First-principles data

Ca(N3)2 (Fddd)
functional: DFT (r2SCAN)
crystal density: 2.24 g/cm3
decomposition energy ΔEd (compound minus competing phases): 86 meV per atom
crystal binding energy relative to isolated atoms: 4.60 eV atom⁻¹
experiment: density 2.2 g/cm³

Na7InS3 (I4/mmm), wavelength: 633, thickness: 10
functional: DFT-PBEsol
red–green coordinate a*: 23
CIE b*: -10
chroma: 25
flat-surface absorptance averaged over the solar spectrum: 60 %
visible light transmittance of a film 10 nm thick: 81 %
spectral bandwidth of optical hyperbolicity: 1.56 eV

Tc6RuRh (P-6m2)
functional: isotropic Eliashberg theory in PBEsol
superconducting critical temperature Tc from the isotropic Eliashberg equations: 5.3 K

GdRh3B2 (P6/mmm)
functional: PBEsol, quasi-harmonic to first order
orientationally averaged linear TEC α at T = 300 K (GGA-PBEsol): 9.6 ppm/K
average linear thermal expansion coefficient from 300 to 1000 K calculated with PBEsol: 10.6 ppm/K
average Grüneisen parameter at 300 K (PBEsol): 2.28
thermal pressure coefficient αK_T at 300 K (PBEsol): 6.36 MPa/K

svyatoslavite (CaAl2Si2O8)
functional: DFT (r2SCAN)
ε_inf: 2.48
lowest optical phonon frequency: 58 1/cm
wavenumber of the highest vibrational mode at the Brillouin zone center with TO–LO splitting: 1162 1/cm
reciprocal effective permittivity for polarons (1/ε∞ − 1/ε0): 0.235

Cs2CdP2O7 (C2/c)
functional: DFT (r2SCAN)
formation energy: -2.30 eV atom⁻¹

PbGa2Br8 (C2/m)
functional: DFT (r2SCAN)
electron band mass: 0.85 m_e

orthorhombic CaSnO3
functional: DD-r²SCANH with spin-orbit coupling
theoretical band gap: 5.39 eV
experiment: band gap 4.4 eV (orthorhombic perovskite)

CaTe2Br (Cmcm)
functional: r²SCAN+rVV10
net spin moment: 0.00 μ_B/atom

BaHf2SnO6 (Cm)
functional: r²SCAN+rVV10
formation energy: -3.21 eV atom⁻¹

CaLaH4F (R3m)
functional: DFT (r2SCAN)
mean atomic volume: 12.4 Å^3/atom

YbPd2Ge2 (I4/mmm)
functional: DFT (r2SCAN)
formation energy: -0.76 eV atom⁻¹